DFT results

When InSn2IBr4 [I4/mcm] is calculated with r2SCAN+rVV10 (remark: or more), the electron mass in the heaviest direction is 50 mₑ.

When NaTi2N3 [I4/mmm] is calculated with r2SCAN (remark: or more), the electron mass in the heaviest direction is 50 mₑ.

When molybdenum(VI) oxide-II is calculated with r2SCAN+D4 (remark: or more), the electron mass in the heaviest direction is 50 mₑ and the hole mass in the heaviest direction is 50 mₑ.

When ordered BaHf0.5Ti0.5N2 [P4mm] is calculated with a calculation of effective masses (r2SCAN on HSE06's structure, without spin-orbit coupling) (remark: or more), the electron mass in the heaviest direction is 50 mₑ.

We ran r2SCAN on Li2SrNb2O7 [I4/mmm] (remark: or more) and found that its electron mass in the heaviest direction is 50 mₑ.

We ran a calculation of effective masses (r2SCAN on HSE06+D3's structure, without spin-orbit coupling) on tungsten dibromide dioxide [Cc] (remark: or more) and found that its electron mass in the heaviest direction is 50 mₑ.

When HfNbHS4 [P63/mmc] is calculated with r2SCAN+D4 (remark: or more), the electron mass in the heaviest direction is 50 mₑ and the hole mass in the heaviest direction is 50 mₑ.

When LiHf2N3 [Cmcm] is calculated with r2SCAN (remark: or more), the electron mass in the heaviest direction is 50 mₑ and the hole mass in the heaviest direction is 50 mₑ.

We ran r2SCAN on BiI2Br [Imm2] (remark: or more) and found that its electron mass in the heaviest direction is 50 mₑ.

When RbCrI3 [C2/c] is calculated with r2SCAN+rVV10 (remark: or more), the electron mass in the heaviest direction is 50 mₑ.

When VOBrCl [C2] is calculated with r2SCAN+rVV10 (remark: or more), the electron mass in the heaviest direction is 50 mₑ and the hole mass in the heaviest direction is 50 mₑ.

We ran r2SCAN on TlPb2Ta3O10 [P4/mmm] (remark: or more) and found that its electron mass in the heaviest direction is 50 mₑ.